Task: estimate the r2SCAN result for the (010) facet of imiterite (Ag2HgS2) (#14) (film 7.9 angstroms in thickness).
Answer: ionization energy 5.42 eV

Task: estimate the LDA result for Ga4N2PAs(010) surface (#8) (film 3.5 angstroms in thickness).
Answer: ionization energy 5.51 eV